Calculated properties

Q: What does DFT (r2SCAN) give for Ba₃BiO₉Ru₂ in P3̄m1, #164?
A: The nearest neighbours (Ru–O) is 1.94 Å, the nearest neighbours (Bi–O) is 2.27 Å and the nearest neighbours (Ba–O) is 2.89 Å.

Q: What does DFT (r2SCAN) give for In₆LaPd₆ in Immm, #71?
A: The nearest neighbours (Pd–In) is 2.77 Å, the nearest neighbours (Pd–Pd) is 2.81 Å, the nearest neighbours (In–In) is 2.92 Å and the nearest neighbours (La–In) is 3.13 Å.

Task: estimate the DFT (r2SCAN) result for Ag₃La₆Zn in P2₁/m, #11.
Answer: nearest neighbours (La–Ag) 3.00 Å and nearest neighbours (La–Zn) 3.03 Å

Task: estimate the DFT (r2SCAN) result for BiNi₂Pd₉ in P4/mmm, #123.
Answer: nearest neighbours (Ni–Pd) 2.68 Å, nearest neighbours (Pd–Pd) 2.70 Å and nearest neighbours (Pd–Bi) 2.80 Å